{"compound": "(001) TiCuGe surface", "space_group": "I4/mmm", "method": "DFT (r2SCAN)", "work function [eV]": 3.56}
{"compound": "lanthanum", "space_group": "Fm-3m", "method": "a learned potential, on slabs that it relaxed and DFT didn't", "weighted surface energy ⟨γ⟩ from the Wulff construction (slabs optimised with an ML potential, not with DFT) [J/m2]": 0.86, "relative area of the predominant {hkl} family on the equilibrium crystal shape (ECS), from MLIP-optimized slabs without DFT reoptimization [%]": 49, "equilibrium crystal shape (ECS) flatness (slabs relaxed by ML potential, not DFT)": 1, "Wulff shape elongation (MLIP-relaxed slabs, no DFT relaxation)": 1, "ECS sphericity from MLFF-relaxed slabs without DFT relaxation": 0.94}
{"compound": "KYO2", "space_group": "R-3m", "method": "r2SCAN+rVV10", "cell volume per atom [Å³ per atom]": 15.8}
{"compound": "Au2Hf3Zr4N6", "space_group": "R-3m", "method": "DFT (r2SCAN)", "formation energy per atom [eV atom⁻¹]": -1.60}
{"compound": "Ni2BeSi", "space_group": "P21", "method": "DFT (r2SCAN)", "total magnetic moment per atom [Bohr magnetons per atom]": 0.00}
{"compound": "Sr7In", "space_group": "Pnma", "method": "DFT (r2SCAN)", "total magnetic moment per atom [Bohr magnetons per atom]": 0.10}
{"compound": "CaGaSiN3", "space_group": "Cc", "method": "DFT (r2SCAN)", "shear modulus [GPa]": 91, "elastic modulus [GPa]": 232}
{"compound": "MnRh2Ir2Ga3", "space_group": "F-43m", "method": "DFT (r2SCAN)", "bulk elastic modulus [GPa]": 224}
{"compound": "Co2MnAl", "space_group": "Fm-3m", "method": "DFT (r2SCAN)", "bulk elastic modulus [GPa]": 198}
{"compound": "(100) CaBe13 surface", "space_group": "Fm-3c", "method": "DFT (r2SCAN)", "E_surf [J/m2]": 1.98}
{"compound": "Ni15O16", "space_group": "R-3m", "method": "DFT (r2SCAN)", "remark": "the magnetic order is undecided", "highest magnetic moment on any atom [Bohr magnetons]": 1.59, "magnetic polarization J [T]": 0.00, "magnitude of the spin polarization at the Fermi level [%]": 100, "energy of the lowest non-ferromagnetic order relative to the ferromagnetic state [meV per magnetic atom]": -127}
{"compound": "Nb5Ge4", "space_group": "P63/mcm", "method": "DFT (r2SCAN)", "calculated energy gap [eV]": 0.00}
{"compound": "Cu11O12", "space_group": "P-1", "method": "r2SCAN+U+rVV10", "cell volume per atom [Å³ per atom]": 10.5}
{"compound": "LuAl26B54", "space_group": "P6/mmm", "method": "DFT (r2SCAN)", "total magnetic moment per atom [Bohr magnetons per atom]": 0.00}
{"compound": "Sc2W3O12", "space_group": "P213", "method": "DFT (r2SCAN)", "shear modulus [GPa]": 25, "elastic modulus [GPa]": 63}
{"compound": "Rb2NaTmF6", "space_group": "I4/m", "method": "DD-r2SCANH", "remark": "4f levels left out", "difference between the lowest direct and fundamental band gaps (E_dir − Eg) in DD-r2SCANH [eV]": 0.00}